Calculations on Ca3Hf2ZrAs6 in C2/m with DFT (r2SCAN) yield a 5d-projected electron count per Hf site in the occupied bands of 2.7, a 4d-projected electron count per Zr site in the occupied bands of 2.8, a 4s-projected electron count per As site in the occupied bands of 1.6, an arsenic 4s band centre (filled states only, Fermi level at zero) of -10.65 eV, a 4p-projected electron count per As site in the occupied bands of 4.3 and an arsenic 4p band centre (filled states only, Fermi level at zero) of -2.56 eV. With DFT (r2SCAN), we obtain for Yb2MnS4 in Fd-3m an ε″ (interband, 0.5 eV) of 20, an ε″ (interband, 0.75 eV) of 11, an ε″ (interband, 1 eV) of 3.6, an ε″ (interband, 1.25 eV) of 2.9, an ε″ (interband, 1.5 eV) of 2.2 and an ε″ (interband, 2 eV) of 2.1. With DFT (r2SCAN), we obtain for Ti10PdSb5 in I422 an ε″ (interband, 0.5 eV) of 74, an ε″ (interband, 0.75 eV) of 55, an ε″ (interband, 1 eV) of 40, an ε″ (interband, 1.25 eV) of 31, an ε″ (interband, 1.5 eV) of 21 and an ε″ (interband, 2 eV) of 13. With r2SCAN+U, we obtain for Na4TlCu3F12 in Im-3 an avg. Bader vol. (Na) of 7.7 Å³, an avg. Bader vol. (Tl) of 26.7 Å³, an avg. Bader vol. (Cu) of 10.7 Å³ and an avg. Bader vol. (F) of 14.5 Å³. Calculations on BaNiSn3 in I4mm with DFT (r2SCAN) yield a Re(ε) at 633 nm of -3.2 and an imaginary part of the dielectric function at 633 nm of 22. With r2SCAN+rVV10 shifted to the HSE06 gap, we obtain for Cs2Au2SeS in Amm2 a refractive index at 589 nm for light polarized along a of 2.46, a b-axis refractive index at 589 nm of 2.03 and a refractive index at 589 nm for light polarized along c of 2.33. Calculations on CuCoRhF6 in Pc with hybrid DFT (HSE06) yield a computed electronic band gap of 0.12 eV. Calculations on Ca2MgIn2 in C2/m with DFT (r2SCAN) yield an incompressibility of 36 GPa. Calculations on CaIrGe in Pnma with DFT (r2SCAN) yield an Ir–Ge nearest-neighbor distance of 2.51 Å and a Ca–Ge nearest-neighbor distance of 3.00 Å. With DFT (r2SCAN), we obtain for Mn2Si in P63/mmc a local magnetic moment on Si of -0.13 μB. Calculations on layered LiRhO2 with DFT (r2SCAN) yield a mean net atomic charge of Li from Bader analysis of 0.91 e, a mean net atomic charge of Rh from Bader analysis of 1.29 e and a mean net atomic charge of O from Bader analysis of -1.10 e. With DFT (r2SCAN), we obtain for Cu2Au3Ge in P4/mmm a Cu–Au nearest-neighbor distance of 2.68 Å and a first-neighbor distance r(Ge–Ge) of 2.90 Å. With DFT (r2SCAN), we obtain for Ti3NiPt2 in Cmmm a d ln M/d ln V of 0.89 and a hydrostatic bulk modulus of 192 GPa. Calculations on Li2MnNpO6 in P1 with r2SCAN+U yield a 3d-projected electron count per Mn site in the occupied bands of 4.9, a VBM-referenced center of mass of the occupied Mn 3d partial DOS of -3.35 eV, a 6d-projected electron count per Np site in the occupied bands of 1.8, a VBM-referenced center of mass of the occupied Np 6d partial DOS of -4.10 eV, a 5f-projected electron count per Np site in the occupied bands of 3.5 and a VBM-referenced center of mass of the occupied Np 5f partial DOS of -2.62 eV. Calculations on KAg2F4 in C2/c with DFT (r2SCAN) yield a net magnetic moment μ of 0.00 μB per atom. With DFT (r2SCAN), we obtain for GdNi2Ga3 in P6/mmm an ε″ (interband, 0.5 eV) of 68, an ε″ (interband, 0.75 eV) of 19, an ε″ (interband, 1 eV) of 13, an ε″ (interband, 1.25 eV) of 11, an ε″ (interband, 1.5 eV) of 13 and an ε″ (interband, 2 eV) of 15. With DFT (r2SCAN), we obtain for ScZrCoGe2 in C2/m a maximum spin moment within an atomic sphere of 0.99 μB. With r2SCAN+U, we obtain for CsW(PO4)2 in C2/m a cesium electric field gradient (V_zz) of -4.12 ×10²¹ V/m², a (V_xx − V_yy)/V_zz at the Cs site of 0.99, a Cs quadrupolar coupling magnitude of 0.341 MHz, a highest NQR transition frequency for Cs of 0.065 MHz, a tungsten electric field gradient (V_zz) of -28.1 ×10²¹ V/m² and a (V_xx − V_yy)/V_zz at the W site of 0.40. With DFT (r2SCAN), we obtain for AgNb3O8 in Ibam a modulus of rigidity of 52.7 GPa, a Young's modulus E of 145 GPa, a Poisson coefficient of 0.38, a ρ of 6.33 g/cm^3, a hydrostatic bulk modulus of 189 GPa and a universal anisotropy index (5G_V/G_R + K_V/K_R − 6) of 3.7. Calculations on K7CaGd2B15O30 in R32 with DFT (r2SCAN) yield a net magnetic moment μ of 0.25 μB per atom. With DFT (r2SCAN), we obtain for AgCrZrS4 in P2/m an E_form of -1.17 eV/atom. With DFT (r2SCAN), we obtain for La2Au4GaSi3 in P-4m2 a plasma frequency ω_p of 4.80 eV, a Fermi velocity v_F (rms) of 7.03 ×10⁵ m/s, a ρ_0λ product of 16.0 ×10⁻¹⁶ Ω m², a lowest plasma frequency ω_p of 3.64 eV, a maximum plasma frequency of 5.28 eV and a ρλ product along the best axis of 13.4 ×10⁻¹⁶ Ω m². Calculations on BaMgHgCl6 in P312 with hybrid DFT (HSE06) yield a computed direct gap E_g^dir of 4.33 eV, a computed energy gap including spin-orbit interaction of 4.20 eV and a computed lowest direct bandgap including spin-orbit interaction of 4.30 eV. Calculations on perovskite sodium uranate(V) with r2SCAN+U yield an elastic tensor component C11 of 169 GPa, an elastic tensor component C12 of 46.8 GPa, an elastic tensor component C13 of 72.8 GPa, an elastic tensor component C22 of 209 GPa, an elastic tensor component C23 of 29.1 GPa and an elastic tensor component C33 of 156 GPa. Calculations on La2CuGe6 in Amm2 with DFT (r2SCAN) yield a 5d-projected electron count per La site in the occupied bands of 2.3, a lanthanum 5d band centre (filled states only, Fermi level at zero) of -2.64 eV, a 4f-projected electron count per La site in the occupied bands of 0.2, a lanthanum 4f band centre (filled states only, Fermi level at zero) of -1.81 eV, a 3d-projected electron count per Cu site in the occupied bands of 9.7 and a copper 3d band centre (filled states only, Fermi level at zero) of -3.97 eV. Calculations on Ag3SiS4 in I-42m with DFT (r2SCAN) yield an energy width ΔE of the hyperbolic window of 0.00 eV and an absorptive part ε_2 of the interband dielectric function averaged from 800 to 2500 nm of 7.0. Calculations on Cs6HBr5 in C2/m with r2SCAN+rVV10 yield an electron effective mass at 12° from c* of 0.69 m0, a b-axis electron effective mass of 0.71 m0 and an effective mass of electrons at an angle of 12° to the crystallographic a axis of 0.72 m0. With DFT (r2SCAN), we obtain for PtAuZn2 in Pmmm an incompressibility of 164 GPa. Calculations on ordered RbI0.5Br0.5 in R-3m with r2SCAN shifted to the HSE06 gap with spin–orbit coupling yield a direct absorption onset at α = 1 μm⁻¹ of 4.72 eV, a computed absorption onset energy minus bandgap of 0.14 eV, a direct absorption onset at α = 10 μm⁻¹ of 5.81 eV, a direct absorption coefficient at 589 nm of 0.00 per μm and a maximum theoretical PV efficiency for a 0.5-micrometer-thick absorber (direct absorption only) of 0.0 %. Calculations on Hf3AlO in Cmcm with DFT (r2SCAN) (remark: metallic, and in good metals electrons carry most of the heat) yield a K/μ of 1.82, a longitudinal wave speed c_L of 4.87 km s⁻¹, a transverse sound velocity of 2.74 km s⁻¹, an average sound speed v_avg of 3.05 km s⁻¹, a Debye temperature θ_D of 357 K and a minimum lattice thermal conductivity of 0.89 W/m-K. With DFT (r2SCAN), we obtain for YScAgAl in F-43m a N(E_F) of 0.59 per eV per atom. With DFT (r2SCAN), we obtain for Sr2Cu5F14 in C2/c a DOS effective mass m_d* of the conduction band of 15 m0, a CB effective density of states at 300 K of 1.5e+21 cm⁻³, an energy offset of the next same-spin conduction band of 0.14 eV, a valence band DOS mass of 17 m0, an effective density of states in the valence band at 300 K of 1.7e+21 cm⁻³ and a splitting between the top valence band and the next same-spin band of 0.24 eV.